Computed values

Formula & Symmetry & Functional & Remark & Lowest zone-center optical phonon frequency (negative if imaginary) [cm⁻¹] \\
\hline
Al3 Cu1 Ni1 & #44 & PET-OMat-S (machine-learned potential) & doubtful: it relaxed to a cell whose proportions differ from the given one's by over 8% & 122.8 \\
Mn2 Ni1 Sn1 & #123 & HISS & doubtful: it relaxed to a cell whose proportions differ from the given one's by over 8% & 103.5 \\
NaAlSi & P4/nmm & vdW-DF-cx & - & 117.3 \\
Ni2 Ru1 Si4 & #166 & PBEsol & - & 128.4 \\